TiTa2Ir (space group Ama2)
functional: r2SCAN
R(450 nm): 65 %
R(550 nm): 63 %
R(633 nm): 64 %
R(650 nm): 64 %

orthorhombic Zn10Cu2Y (space group Fmmm)
functional: r2SCAN
R(450 nm): 62 %
R(550 nm): 61 %
R(633 nm): 63 %
R(650 nm): 63 %

tetragonal V5NbSb2 (space group P-4m2)
functional: r2SCAN
R(450 nm): 59 %
R(550 nm): 60 %
R(633 nm): 62 %
R(650 nm): 62 %

Zr3Ni3Zn (space group Cmcm)
functional: r2SCAN
R(450 nm): 53 %
R(550 nm): 53 %
R(633 nm): 57 %
R(650 nm): 58 %

tetragonal BiAu2La2 (space group P4/mbm)
functional: r²SCAN+rVV10
R(450 nm): 52 %
R(550 nm): 51 %
R(633 nm): 55 %
R(650 nm): 56 %

cubic BiNi4Sb12 (space group Im-3)
functional: r2SCAN
R(450 nm): 63 %
R(550 nm): 63 %
R(633 nm): 61 %
R(650 nm): 62 %

tetragonal ordered IrIn0.5Ga0.5 (space group P4/mmm)
functional: r2SCAN
R(450 nm): 41 %
R(550 nm): 43 %
R(633 nm): 47 %
R(650 nm): 49 %

Ag9Ga2Sn (space group P4/mmm)
functional: r2SCAN
R(450 nm): 55 %
R(550 nm): 86 %
R(633 nm): 90 %
R(650 nm): 90 %

cubic Ni7Ge (space group Fm-3m)
functional: r2SCAN
R(450 nm): 61 %
R(550 nm): 62 %
R(633 nm): 63 %
R(650 nm): 64 %

monoclinic In3Ir2Ba2 (space group C2/m)
functional: r2SCAN
R(450 nm): 46 %
R(550 nm): 44 %
R(633 nm): 48 %
R(650 nm): 49 %

MoRh4 (space group I4/m)
functional: r2SCAN
R(450 nm): 73 %
R(550 nm): 73 %
R(633 nm): 74 %
R(650 nm): 75 %

tetragonal CuYCa (space group I4mm)
functional: r2SCAN
R(450 nm): 46 %
R(550 nm): 59 %
R(633 nm): 60 %
R(650 nm): 61 %

orthorhombic In2AuPt2 (space group Immm)
functional: r2SCAN
R(450 nm): 53 %
R(550 nm): 48 %
R(633 nm): 53 %
R(650 nm): 55 %

orthorhombic Rh3BaGeB (space group Cmcm)
functional: r2SCAN
R(450 nm): 47 %
R(550 nm): 49 %
R(633 nm): 50 %
R(650 nm): 51 %

Sc12Ni6Bi (space group Im-3)
functional: r2SCAN
R(450 nm): 49 %
R(550 nm): 53 %
R(633 nm): 51 %
R(650 nm): 49 %

Sr2PdZn3Sn4 (space group P-4m2)
functional: r2SCAN
R(450 nm): 55 %
R(550 nm): 53 %
R(633 nm): 49 %
R(650 nm): 49 %

tetragonal Zn2PdHf3 (space group P4mm)
functional: r2SCAN
R(450 nm): 54 %
R(550 nm): 50 %
R(633 nm): 53 %
R(650 nm): 53 %

orthorhombic Ga3Zn2Ag (space group Fddd)
functional: r2SCAN
R(450 nm): 76 %
R(550 nm): 76 %
R(633 nm): 77 %
R(650 nm): 77 %

orthorhombic Cu3CaSr (space group Cmcm)
functional: r2SCAN
R(450 nm): 50 %
R(550 nm): 59 %
R(633 nm): 59 %
R(650 nm): 59 %

SrYCuSi3 (space group Fmmm)
functional: r2SCAN
R(450 nm): 40 %
R(550 nm): 45 %
R(633 nm): 45 %
R(650 nm): 45 %

orthorhombic Rh5Mo (space group Cmmm)
functional: r2SCAN
R(450 nm): 73 %
R(550 nm): 75 %
R(633 nm): 76 %
R(650 nm): 76 %

Pt3Sb (space group Cmmm)
functional: r2SCAN
R(450 nm): 61 %
R(550 nm): 60 %
R(633 nm): 58 %
R(650 nm): 57 %

hexagonal Ir6WZr (space group P-6m2)
functional: r2SCAN
R(450 nm): 60 %
R(550 nm): 58 %
R(633 nm): 58 %
R(650 nm): 58 %

orthorhombic Rh2GeBi (space group Pmc2_1)
functional: r2SCAN
R(450 nm): 50 %
R(550 nm): 53 %
R(633 nm): 56 %
R(650 nm): 56 %

monoclinic Al9Ru2 (space group P2_1/c)
functional: r2SCAN
R(450 nm): 52 %
R(550 nm): 51 %
R(633 nm): 50 %
R(650 nm): 50 %

tetragonal Al4AgLa2Si3 (space group P-4m2)
functional: r2SCAN
R(450 nm): 55 %
R(550 nm): 58 %
R(633 nm): 61 %
R(650 nm): 62 %

tetragonal Ga2Mn2Mg (space group P4/mbm)
functional: r2SCAN
R(450 nm): 52 %
R(550 nm): 61 %
R(633 nm): 65 %
R(650 nm): 65 %

monoclinic Al11PtY (space group C2/m)
functional: r2SCAN
R(450 nm): 74 %
R(550 nm): 76 %
R(633 nm): 78 %
R(650 nm): 78 %

orthorhombic Hf3CAs (space group Cmcm)
functional: r2SCAN
R(450 nm): 43 %
R(550 nm): 49 %
R(633 nm): 52 %
R(650 nm): 52 %

Sc6RuPd5 (space group Cmmm)
functional: r2SCAN
R(450 nm): 34 %
R(550 nm): 40 %
R(633 nm): 49 %
R(650 nm): 51 %

cubic IrMg23La6 (space group Fm-3m)
functional: r2SCAN
R(450 nm): 60 %
R(550 nm): 70 %
R(633 nm): 72 %
R(650 nm): 71 %

tetragonal AlNiScN (space group P4/nmm)
functional: r2SCAN
R(450 nm): 37 %
R(550 nm): 40 %
R(633 nm): 37 %
R(650 nm): 37 %